Simulation summary

Q: What does PBEsol give for AlB2-type BaGa₂ (remark: doubtful)?
A: The mean Fermi velocity is 2.971 10⁵ m/s.

Q: What does HSE06 give for PdCd (space group Pm3̄m, no. 221) (remark: doubtful)?
A: The mean Fermi velocity is 8.846 10⁵ m/s.